Crystal & Symmetry & System & Method & Remark & Result \\
\hline
monoclinic HfO$_{2}$ & P2$_{1}$/c & (Lu$_{\mathrm{Hf}}$ + Al$_{\mathrm{Hf}}$) complex, charge -1, spin 1/2, about C1 symmetry, nucleus: Lu with 7 O at 2.13 to 2.57 Å, part of the defect, 2.57 Å from the atom with the most spin & r2SCAN on HSE06 geometries & this charge is never the stable one & Voronoi spin population of the atom 0.011 electrons \\
Al$_{0.67}$Sc$_{0.33}$N, layered hexagonal, buckling suppressed by constraint, cation-site dopants Ca (8.33%) and Ti (8.33%) & - & stress-free, one quasi-random Al24Sc16Ti4Ca4N48 cell & PBEsol & the same calculation in HSE06 missed its lab check & calculated band gap (counting any defect levels) 0.7 eV \\
uncovered (111) face of CoSi$_{2}$ with a terminal silicon–cobalt–silicon trilayer & - & Cl atom (in Cl2Ga; bonded to Ga, and to Si of the surface) of reacted GaCl3 (split into Cl2Ga (on Co and Si) and Cl (on Co and Si)), coverage 0.91 per nm² & r2SCAN+rVV10 & other products may be lower & Cl–Ga bond length 2.54 Å; adsorbate–substrate bond distance d(Cl–Si) 2.23 Å; height relative to the topmost heavy atom of the surface before adsorption 2.2 Å \\
sodium interstitial in amorphous HfAl$_{2}$O$_{5}$ & - & Fermi level at mid-gap & HSE06 on r2SCAN geometries & not checked against measurements; a learned potential made the glass & ground-state charge state 1 e \\